Calculated properties

compound	symmetry	case	method	remark	surface formation energy [J/m^2]
Hg4In3(110) slab	P-1	-	r2SCAN	-	0.33
Sc3AlSi2(112) slab	Immm	-	r2SCAN	-	1.34
Ga2GeO5(100) slab	P-1	-	r2SCAN+rVV10	-	1.15
Cd2Si2As3P	C2	(30-1) surface	r2SCAN	-	0.69
Tm3Au3Sb4(310) slab	I-43d	-	r2SCAN	may be polar	0.92
ordered AgIn0.5Al0.5SeS(001) slab	C2	-	r2SCAN	-	0.43
La4Zn2O	I4/mmm	(103) surface	r2SCAN	-	0.90
Cs3BAs2(11-1) slab	C2/c	-	r2SCAN	-	0.17
Na2Pd6P(100) slab	Fm-3m	-	r2SCAN	-	1.30
Tl2Te3	C2/c	(11-1) surface	r2SCAN+rVV10	-	0.31
Cu2Ga2TeSe3	C2	(110) surface	r2SCAN	-	0.44
Ba4Ta2O9(11-22) slab	P-62m	-	r2SCAN	may be polar	0.74